orthorhombic Rb2XeF8 [No. 44] by r2SCAN meta-GGA → principal EFG component Vzz at the Rb site -6.48 ×10²¹ V/m², electric field gradient asymmetry η at the rubidium nucleus 0.55, absolute value of eQV_zz/h at the rubidium nucleus 20.9 MHz, highest nuclear quadrupole resonance frequency of rubidium 11.0 MHz, principal EFG component Vzz at the Xe site -4.99 ×10²¹ V/m², electric field gradient asymmetry η at the xenon nucleus 0.71
monoclinic Tl2LaTbSe4 [No. 10] by r²SCAN+rVV10 shifted to the HSE06 gap → RI (long-wavelength limit) 2.71, optical dielectric constant 7.35, index of refraction at 589 nm 2.97, optical anisotropy Δn in the long-wavelength limit 0.050, birefringence at 589 nm 0.066, photon energy at which the direct absorption coefficient reaches 1 μm⁻¹ 2.75 eV